Simulation summary

Formula & System & Method & Remark & Result \\
\hline
Zn/Si co-doped zinc-blende Al$_{0.75}$Sc$_{0.25}$N (2.08% Zn and 2.08% Si, as fractions of cation sites) & no applied stress, one SQS realization with cell contents Al$_{34}$Sc$_{12}$SiZnN$_{48}$ & r²SCAN+rVV10 & - & mean Bader net atomic charge on aluminum 2.48 e; mean Bader net atomic charge on scandium 1.86 e; mean Bader net atomic charge on zinc 1.04 e; mean Bader net atomic charge on silicon 3.12 e; mean Bader net atomic charge on nitrogen -2.31 e \\
wurtzite Al$_{0.75}$Sc$_{0.25}$N doped with 16.7% La on the cation sites & (0001) film, ε$_{xx}$ = ε$_{yy}$ = +3%, single SQS cell (Al$_{28}$Sc$_{12}$La$_{8}$N$_{48}$) & r²SCAN+rVV10 & - & mean Bader net atomic charge on aluminum 2.47 e; mean Bader net atomic charge on lanthanum 1.82 e; mean Bader net atomic charge on scandium 1.89 e; mean Bader net atomic charge on nitrogen -2.22 e \\
wurtzite AlN doped with 4.17% B on the cation sites & (0001) film, ε$_{xx}$ = ε$_{yy}$ = -3%, single SQS cell (Al$_{46}$B$_{2}$N$_{48}$) & r²SCAN+rVV10 & - & mean Bader net atomic charge on aluminum 2.50 e; mean Bader net atomic charge on boron 2.22 e; mean Bader net atomic charge on nitrogen -2.49 e \\
wurtzite Al$_{0.75}$Sc$_{0.25}$N doped with 16.7% Ga on the cation sites & (0001) film, ε$_{xx}$ = ε$_{yy}$ = -2%, single SQS cell (Al$_{28}$Sc$_{12}$Ga$_{8}$N$_{48}$) & r²SCAN+rVV10 & - & mean Bader net atomic charge on aluminum 2.50 e; mean Bader net atomic charge on gallium 1.65 e; mean Bader net atomic charge on scandium 1.88 e; mean Bader net atomic charge on nitrogen -2.20 e \\
wurtzite AlN with Si on 6.25% of the cation sites and compensating vacancies on 2.08% of the cation sites & (0001) film at -2% biaxial strain, one quasi-random Al44Si3N48 cell & r²SCAN+rVV10 & - & mean Bader net atomic charge on aluminum 2.50 e; mean Bader net atomic charge on silicon 3.17 e; mean Bader net atomic charge on nitrogen -2.49 e \\
halite-type AlN with scandium replacing 29.2% of the host cations & no applied stress, one SQS realization with cell contents Al$_{34}$Sc$_{14}$N$_{48}$ & r²SCAN+rVV10 & - & mean Bader net atomic charge on aluminum 2.53 e; mean Bader net atomic charge on scandium 1.89 e; mean Bader net atomic charge on nitrogen -2.34 e \\
tetragonal (P42/nmc) HfO2 with Al on 6.25% of the cation sites and compensating vacancies on 1.56% of the O sites & clamped to the polar phase's (111) plane at +2% biaxial strain, in its own lowest orientation, one quasi-random Hf30Al2O63 cell & r²SCAN+rVV10 & the tetragonal cell is distorted, and is tetragonal only on average & mean Bader net atomic charge on aluminum 2.58 e; mean Bader net atomic charge on hafnium 2.73 e; mean Bader net atomic charge on oxygen -1.38 e \\
magnesium- and oxygen-doped cubic rocksalt Al$_{0.67}$Sc$_{0.33}$N (2.08% of cation sites and 2.08% of anion sites, respectively) & no applied stress, one SQS realization with cell contents Al$_{31}$Sc$_{16}$MgN$_{47}$O & r²SCAN+rVV10 & - & mean Bader net atomic charge on aluminum 2.52 e; mean Bader net atomic charge on scandium 1.89 e; mean Bader net atomic charge on magnesium 1.71 e; mean Bader net atomic charge on nitrogen -2.31 e; mean Bader net atomic charge on oxygen -1.65 e \\